First-principles data

NaLiSi [P4/nmm] by PBE => mass per unit volume 1.43 g/cm3, energy relative to the most stable decomposition products 178 meV atom⁻¹, E_coh 2.37 eV atom⁻¹, DOS at E_F 0.36 per eV per atom
orthorhombic H2 O3 V1 [Imm2, #44] by HSE06 => calculated energy band gap 3.34 eV
orthorhombic cesium ruthenium oxide (Cs5Ru2O9) [C2221, #20] by r2SCAN => average volume per atom 25.0 Å3/atom
monoclinic I6 K2 Sb1 [P21/c, #14] by r2SCAN+rVV10 => formation energy per atom -0.90 eV atom⁻¹